First-principles data

Formula	Symmetry	System	Method	Result
SnGe2Si2(100) surface	#12	H-terminated 10.1 Å slab	r2SCAN	surface energy referenced to the bulk and molecular H2 0.329 J m-2
Ba-La-Au compound BaLaAu4	#191	(11-20) face, 9.5 Å thick layer	PBEsol	surface formation energy 0.9 J m-2